Simulation summary

formula; space group; system; functional; remark; result
Ca2CdI2Br4; C2/m; -; HLE17; -; electron effective mass 0.62 electron masses
cubic RbBTiO4; F-43m, no. 216; -; r2SCAN; doubtful; hole mass (harmonic mean over directions) 1.563 m_e
MgCdHgTe3; P-4m2; -; PBEsol; without LO-TO splitting; highest zone-center phonon 272 cm⁻¹
trigonal AlGa2PSb2; P3m1, no. 156; +1% isotropic strain within the (10-10) plane; vdW-DF3-opt2; -; density of states within about 0.2 eV of the Fermi level 0.048 states/eV per atom
tetragonal InBa5; P4/mmm, no. 123; +1.2% isotropic strain within the (100) plane; PBEsol; without LO-TO splitting; highest zone-center phonon 85 cm⁻¹
monoclinic Be3PbTeSSe2; Cm, no. 8; -; HSEsol; -; theoretical smallest direct gap 2.557 eV
orthorhombic Cu2PtZr; Cmcm, no. 63; -; PBEsol; without LO-TO splitting; highest zone-center phonon 228 cm⁻¹
tetragonal In2ZnTi; P4/mmm, no. 123; -; HSE06; doubtful: differences from other cells or methods may come from unequal k-meshes, smearings or other settings; bulk modulus 93 GPa
CaAlLaGa; F-43m; -; PET-OMat-S (machine-learned potential); -; formation energy -0.38 eV per atom
SrNbOsGa; F-43m; -; PET-MAD-S 1.6+D3(BJ) (machine-learned potential); -; formation energy 0.30 eV per atom
trigonal AlGa2P2As; P-3m1, no. 164; with the lattice vectors of In2AlP2As; optB86b-vdW; -; density of states within about 0.2 eV of the Fermi level 0.521 states/eV per atom
orthorhombic TiAg2Cs2Te4; C222, no. 21; -; LDA; -; hole mass (harmonic mean over directions) 0.547 m_e